Calculated properties

Crystal & Space group & System & Method & Remark & Result \\
\hline
NbCoSi & P4/nmm & (001) surface, 18.5 Å film & TM & - & density of states within about 0.2 eV of the Fermi level 0.513 states/eV per atom \\
AlN₄NbW₂ & P3m1 & - & DFT (r2SCAN) & - & density of states within about 0.2 eV of the Fermi level 0.381 states/eV per atom \\
BiO₄Ru & P2₁/c & (001) face, 3.7 Å film & hybrid DFT (HSE06) & doubtful & density of states within about 0.2 eV of the Fermi level 0.144 states/eV per atom \\
NiO₆RuSr & P312 & - & DFT (r2SCAN) & - & density of states within about 0.2 eV of the Fermi level 0.425 states/eV per atom; spin polarisation near the Fermi level 100 %; largest spin moment on one atom 1.157 μB \\
ZrAuAl2 & Cmcm & (100) surface, 10.2 Å film & DFT (LDA) & - & density of states within about 0.2 eV of the Fermi level 0.676 states/eV per atom \\
CNb₂Se₂ & P3̄m1 & 2D slab, 2 layers & DFT (r2SCAN) & - & density of states within about 0.2 eV of the Fermi level 0.190 states/eV per atom \\
IrPtSi₂Y & P4/nmm & (100) face, 8.2 Å film & hybrid DFT (HSE06) & - & density of states within about 0.2 eV of the Fermi level 0.415 states/eV per atom \\
ordered YCuGe₀.₅Sn₀.₅ & P3m1 & (112̄0) face, 8.7 Å film & DFT (LDA) & doubtful & density of states within about 0.2 eV of the Fermi level 0.364 states/eV per atom \\
hcp Au & P63/mmc & (11-20) surface, 4.3 Å film & DFT (PBEsol) & doubtful & density of states within about 0.2 eV of the Fermi level 0.374 states/eV per atom \\
AuCaGaIn & C2/m & - & HISS & - & density of states within about 0.2 eV of the Fermi level 0.239 states/eV per atom \\
SnTe₄Zr & Imma & (110) face, 14.0 Å film & DFT (r2SCAN) & - & density of states within about 0.2 eV of the Fermi level 0.247 states/eV per atom \\
CrRh₅ & Cmmm & (010) face, 11.2 Å film & DFT (r2SCAN) & - & density of states within about 0.2 eV of the Fermi level 1.115 states/eV per atom; spin polarisation near the Fermi level 27.48 %; largest spin moment on one atom 2.624 μB \\
Sn₂V & P6₄22 & (0001) face, 12.1 Å film & DFT (LDA) & - & density of states within about 0.2 eV of the Fermi level 1.085 states/eV per atom; spin polarisation near the Fermi level 12.47 %; largest spin moment on one atom 1.848 μB \\
Ga₈Ni₆Zn & R3̄ & (0001) face, 9.7 Å film & N12 & - & density of states within about 0.2 eV of the Fermi level 0.359 states/eV per atom \\
CHf₂Ni & Cmcm & (001) face, 10.1 Å film & BLYP & - & density of states within about 0.2 eV of the Fermi level 0.638 states/eV per atom \\
Cu₇Ni₃ & C2/m & (010) face, 5.3 Å film & DFT (PBEsol) & - & density of states within about 0.2 eV of the Fermi level 1.109 states/eV per atom \\
ordered ZrSe₀.₅Te₁.₅ & Pm & 2D slab, 2 layers & HSE06+D3(BJ) & - & density of states within about 0.2 eV of the Fermi level 0.063 states/eV per atom \\
CN₄Sc₅ & I4/m & (110) face, 10.1 Å film & hybrid DFT (HSE06) & - & density of states within about 0.2 eV of the Fermi level 0.210 states/eV per atom \\
Fe₂LaSi & R3̄m & (112̄0) face, 8.1 Å film & r2SCAN+rVV10 & - & density of states within about 0.2 eV of the Fermi level 0.775 states/eV per atom; spin polarisation near the Fermi level -28.62 %; largest spin moment on one atom 2.678 μB \\
BiMg₈ & I4/mmm & (001) face, 8.9 Å film & MS-PBEl & doubtful & density of states within about 0.2 eV of the Fermi level 0.524 states/eV per atom \\
Y5NiSe4 & I4/m & (110) surface, 12.6 Å film & HLE17 & - & density of states within about 0.2 eV of the Fermi level 0.863 states/eV per atom \\
Mg8La & - & (110) film, about 14 Å thick ({100} on the underlying cubic axes) & DFT (r2SCAN) & - & density of states within about 0.2 eV of the Fermi level 0.598 states/eV per atom \\
ordered Ta₀.₈Nb₀.₂Ir & P4/mmm & (110) face, 8.1 Å film & DFT (PBEsol) & doubtful & density of states within about 0.2 eV of the Fermi level 0.919 states/eV per atom \\
CoNbGe2 & P4/nmm & - & DFT (PBEsol) & - & density of states within about 0.2 eV of the Fermi level 0.552 states/eV per atom; shear modulus (Hill average) 103.3 GPa; Young's modulus (Hill average) 258.4 GPa; elastic constant C11 284.1 GPa; elastic constant C12 133.5 GPa; elastic constant C13 115.9 GPa \\
CuGaZr & F4̄3m & - & MS-B86bl & - & density of states within about 0.2 eV of the Fermi level 0.090 states/eV per atom \\
Al₅Pd₆ & Immm & (001) face, 6.4 Å film & DFT (PBEsol) & doubtful & density of states within about 0.2 eV of the Fermi level 0.400 states/eV per atom \\
RhSc₃ & Pnma & (110) face, 7.8 Å film & hybrid DFT (HSE06) & - & density of states within about 0.2 eV of the Fermi level 0.837 states/eV per atom \\
Ru₂W & I4₁/amd & (001) face, 11.7 Å film & r2SCAN+rVV10 & - & density of states within about 0.2 eV of the Fermi level 0.821 states/eV per atom \\
Mg5In2Sn2 & - & (001) film, about 12 Å thick (on the ordered crystal's own axes), with Cd for the outermost In & HISS & doubtful & density of states within about 0.2 eV of the Fermi level 0.256 states/eV per atom \\
BInNP & Cm & - & r2SCAN+D3(BJ) & - & density of states within about 0.2 eV of the Fermi level 0.222 states/eV per atom \\
Ag₄Al₅ & I4/mmm & (100) face, 17.1 Å film & hybrid DFT (HSE06) & doubtful & density of states within about 0.2 eV of the Fermi level 0.303 states/eV per atom \\
Ni2CuAl2 & P3m1 & (11-20) surface, 4.0 Å film & r2SCAN+rVV10 & doubtful & density of states within about 0.2 eV of the Fermi level 0.588 states/eV per atom \\